First-principles data

When V4Mn5Zn (P4/mmm, #123) is calculated with r²SCAN, the K0 is 97 GPa.